DFT results

SnSb2Se2Te2 (space group R-3m), +0.8% biaxial strain parallel to (0001) by PET-OMat-S (machine-learned potential) -> energy relative to the unstrained cell 0.604 meV/atom, mean in-plane stress, positive in tension 0.454 GPa
cadmoselite (cadmium(II) selenide), -0.75% biaxial strain parallel to (0001) by DFT (PBEsol) -> energy relative to the unstrained cell 0.951 meV/atom, mean in-plane stress, positive in tension -0.642 GPa
Sr2ZrTiO6 (space group I4/m), -2.25% uniaxial strain along [110] by PET-MAD-S 1.6+D3(BJ) (machine-learned potential) -> energy relative to the unstrained cell 5.618 meV/atom, uniaxial stress, positive in tension -6.352 GPa
tantalum disulphide, ultrathin sheet, in-plane strain: +1.6%, biaxial by PET-MAD-S 1.6 (machine-learned potential) -> energy relative to the unstrained cell 3.873 meV/atom, mean in-plane stress, positive in tension 1.191 N/m
NaNO2 (space group Imm2), -2.4% biaxial strain in the (100) plane by DFT (PBEsol) -> energy relative to the unstrained cell 3.764 meV/atom, mean in-plane stress, positive in tension -1.659 GPa
HfTa2NbO8 (space group Imm2), +1.6% biaxial strain in the (100) plane, other dimensions held by MACE-MPA-0 (machine-learned potential) -> energy relative to the unstrained cell 10.88 meV/atom, mean in-plane stress, positive in tension 8.532 GPa
W2Ti (space group Cmmm), (001) plane strained biaxially by +1.5%, remaining dimensions unchanged by EAM (force field) -> energy relative to the unstrained cell 11.66 meV/atom, mean in-plane stress, positive in tension 7.411 GPa
RbCsCl2 (space group P4/mmm), -1% biaxial strain parallel to (001) by PET-MAD-S 1.6 (machine-learned potential) -> energy relative to the unstrained cell 0.947 meV/atom, mean in-plane stress, positive in tension -0.463 GPa